DFT results

According to EV93, Pt5Pd3Si2Ge6 [Pm, no. 6] has a density of states N(E) averaged over approximately E_F ± 0.4 eV of 0.282 states/eV per atom. According to r2SCAN+rVV10, Cu2Ca2AsSb (11-20) [P-6m2, no. 187] (8.6 Å thin film) has an electron affinity χ of 3.2 eV. According to DFT (r2SCAN), the (010) surface of InAuAs2 [C2/m] (5.5 Å film) has a mean NN distance of 2.587 angstrom, an extent of the slab's atomic coordinates along the surface normal of 3.978 angstrom and a minimum nearest-neighbour distance of 2.458 angstrom. At the DFT-PBEsol level, Co7Rh3 [Amm2, no. 38] shows a bulk elastic modulus of 238 GPa. At the DFT (LDA) level, the (110) surface of AlY [Pm-3m] (7.6 Å film) shows a WF of 3.9 eV. At the PET-OMat-S (machine-learned potential) level, a neutral H vacancy (4-fold site) in LuCoH3 [Cmcm] (30-atom cell, from the pure elements) shows a formation energy E_f of 0.8 eV. At the HISS+SOC level, Nb4N5 (100) [I4/m, no. 87] (13.7 Å thin film) (remark: doubtful: the cell may not be fully relaxed) shows a WF of 3.0 eV. At the DFT (LDA) level, GaTi3 [Pm-3m, no. 221] (remark: doubtful: it includes the strain energy of another functional's geometry) shows a ΔE_f of -0.4 eV/atom.